Calculated properties

DFT-LDA run on polar orthorhombic (Pca21) HfO2 with Ti on 3.12% of the cation sites, stress-free, one quasi-random Hf31TiO64 cell, uniform polarization reversal with oxygen crossing the cation planes, through Pbcm (remark: not checked against measurements) finished: ferroelectric switching barrier = 158.6 meV per formula unit, energy of the polarization-reversed state with respect to the starting state, for a fixed dopant arrangement = 0.1 meV per formula unit, spontaneous polarization P_s (half the switched charge along c) = 67.4 μC/cm2